First-principles data

formula & space group & system & method & remark & result \\
\hline
CaBi2O6 & P-31m, trigonal & - & LDA & - & mean electron effective mass 0.27 m_e \\
KInTe2 & I4/mcm, tetragonal & - & r²SCAN & - & elastic constant C44 10.11 GPa; Poisson's ratio (Hill average) 0.240; longitudinal speed of sound in a polycrystal 2.674 km/s; transverse speed of sound in a polycrystal 1.564 km/s; elastic Debye temperature 157.5 K \\
MgZn2SeTe2 & P3m1 & As substituting for Te (next to 3 Mg and 1 Zn), 1 in 18 & r²SCAN & - & substitution energy 1.62 eV \\
SrHfO3 & Cmcm, orthorhombic & Ce_{Sr} (4-fold site), site fraction 1/8 & PBEsol & - & lattice constant a 8.083 Å; lattice constant b 8.153 Å; lattice constant c 8.193 Å; mean distance from the doped site to its 4 nearest neighbours 2.454 Å; change in volume per atom -0.098 % \\
MnAlSi & I4mm, tetragonal & - & PET-OMat-S (machine-learned potential) & without LO-TO splitting & highest zone-center phonon frequency 493 cm-1 \\
Mg6Pd2Cu & P-3m1 & Au substituting for Cu, 1 in 4 & LDA & doubtful: it includes the strain energy of another functional's geometry & substitution energy -1.22 eV \\
Cs2AgPbCl6 & I4/m, tetragonal & Ag_{Pb}⁰, cell size N_atoms = 40 & r2SCAN+rVV10 & - & density of states within about 0.4 eV of the Fermi level 0.210 states/eV per atom \\
CdHgS2 & R-3m, rhombohedral & - & r²SCAN & - & lattice constant a 4.107 Å; lattice constant c 21.79 Å \\
K2ThSnSe4 & P2/m, monoclinic & H_{i}⁰, cell size N_atoms = 32 & TASK & doubtful: the moment doesn't fit the electron count, so bands are partly filled on this k-mesh & net spin moment of the cell 0.501 μB; largest spin moment on one atom 0.052 μB \\
PtAu3 (100) & I4/mmm, tetragonal & film 10.3 angstroms in thickness & BEEF-vdW & - & work function 5.51 eV \\
SbAs3Te6 & P2_1/m, monoclinic & P_{As} (site 1 of 3), site fraction 1/12 & vdW-DF2 & doubtful: it includes the strain energy of another functional's geometry & substitution energy 0.47 eV \\
Ca2PtRhSi2 & P21/m & - & LDA & - & density of states within about 0.4 eV of the Fermi level 0.574 states/eV per atom \\